DFT results

1. BaHfSb2O8 [P-3m1]: DFT (r2SCAN) (remark: doubtful) directionally averaged hole effective mass (harmonic mean) 2.697 mₑ
2. ordered CdS0.5Se0.5 [P3m1]: SevenNet-l3i5 (machine-learned potential) elastic modulus C44 12.95 GPa, Hill-averaged Poisson ratio 0.364, polycrystalline longitudinal elastic wave velocity v_l 3.738 km s⁻¹, polycrystalline shear wave velocity 1.729 km s⁻¹, elastic Debye temperature θ_D 190.8 K